Task: estimate the TASK result for a Si monovacancy near the interface between HfSiO₄ and Si(001) (in Si, d = 3.1 Å from interface 1 (top Si(001) face/HfSiO₄), site CN = 4 (Si)) (remark: one site in one model; one charge is only metastable; includes a wider rearrangement of the stack; the defect moves or rebonds away from this site; the same calculation in HSE06 missed its lab check).
Answer: 0/-1 CTL with respect to the VBM of Si 1.23 eV